Simulation summary

RPBE run on HfZrSi4N6 (P3m1) finished: average DOS within approximately ±0.4 eV of the Fermi level = 0.096 states/eV per atom
DFT-PBE run on Se₂MoO₉ (Cmmm) (remark: doubtful) finished: average DOS within approximately ±0.4 eV of the Fermi level = 0.316 states/eV per atom